According to r2SCAN+rVV10, a surface O atom (bonded to 2 Zr, and to Si of the adsorbate; 0.1 Å above the adsorbate-free surface's top heavy atom) beside reacted SiMe2Cl2 (split into C2H6ClSi (on O and Zr) and Cl (on Zr)) on bare monoclinic ZrO2(-111) (coverage 0.75 per nm²) (remark: other products may be lower) has a shortest bond length O-Zr of 2.16 Å, a longest bond length O-Zr of 2.25 Å and a bond length O-Si (to the adsorbate) of 1.63 Å.